Computed values

Formula & System & Theory & Remark & Result \\
\hline
wurtzite AlN co-doped with Mg (8.33% of cation sites) and Zr (8.33% of cation sites) & (0001) film, -3% biaxial strain, one Al$_{40}$Mg$_4$Zr$_4$N$_{48}$ SQS & DFT (LDA) & the same calculation in r2SCAN+rVV10 missed its lab check & ordinary component of the high-frequency dielectric tensor, E ⊥ c 4.89; ε$_{zz}$^∞ (z ∥ c) 5.20 \\
gas-phase reaction RuBr2 → RuBr + Br & - & a collision-limit estimate on ωB97M-V//PBE0-D3(BJ) & not checked against measurements; unsure, as CCSD(T) disagrees; spin-orbit coupling is treated only roughly & upper-bound log10 k(p→∞) at 200 °C, with k in s⁻¹ -18.1; upper-bound log10 k(p→∞) at 300 °C, with k in s⁻¹ -12.1; upper-bound log10 k(p→∞) at 400 °C, with k in s⁻¹ -7.8 \\
gaseous ScMe2 & name: dimethylscandium & binary-encounter-Bethe (BEB) theory on Hartree-Fock orbitals with an ωB97M-V threshold & not checked against measurements; Hartree-Fock's electronic state may differ from DFT's & electron-impact ionization rate constant (Maxwellian EEDF, T$_e$ = 2 eV) 1.3e-15 m³/s; electron-impact ionization rate constant (Maxwellian EEDF, T$_e$ = 3 eV) 6e-15 m³/s; electron-impact ionization rate constant (Maxwellian EEDF, T$_e$ = 5 eV) 2.5e-14 m³/s; electron-impact ionization rate constant (Maxwellian EEDF, T$_e$ = 10 eV) 9.8e-14 m³/s \\
clean (110) facet of W & reaction Mo(CO)6 → Mo(CO)6* (between the inhibitors) at a full inhibitor layer of isopropanol (bound by iPrOH → C3H7O* + ½ H2; 4.0 per nm²), less one molecule per cell,, 1.48 nm² of surface per supercell & rev-vdW-DF2//r²SCAN+rVV10 & not checked against measurements; the inhibitors move aside, over an unknown barrier; the top may be a constrained point on the way into the layer & ΔE$_{TS}$ (vs. separated reactants) 0.62 eV; E$_{TS}$ − E$_{IS}$, with the adsorbed state as initial state (IS) 0.87 eV \\
wurtzite GaN with Be on 8.33% of the cation sites and Si on 8.33% of the cation sites & stress-free, one quasi-random Ga40Be4Si4N48 cell & r²SCAN+rVV10 & not checked against measurements & κ$_⊥$ (static, perpendicular to c, fixed strain) 9.68; static relative permittivity ε$_r$ along c at constant strain 10.90 \\
D03 Mg$_3$La & structure optimized with r2SCAN & r²SCAN with spin–orbit coupling + Boltzmann transport with a constant relaxation time & the same calculation in r2SCAN missed its lab check on Hall coefficients for a constant mean free path & weak-field ordinary Hall coefficient at 295 K -3.00 ×10⁻¹⁰ m³/C \\
gaseous MoO(NMe2) & name: (dimethylamido)oxomolybdenum & ωB97M-V//ωB97X-D3(BJ) & - & spin degeneracy of the electronic ground state 4 \\
monoclinic HfO$_2$ & As$_{\mathrm{O}}$ defect, 3-fold Hf-coordinated O site, mean distance 2.08 Å, total magnetic moment 1 μB for q = +2 and 0 μB for q = +1, metastable configuration for q = +1 & HISS & it has rearranged away from the named sites; one charge is never the lowest (negative U); this method missed its lab check & ε(+1/+2) − E$_v$ 3.28 eV; E$_c$ − ε(+1/+2) 3.30 eV \\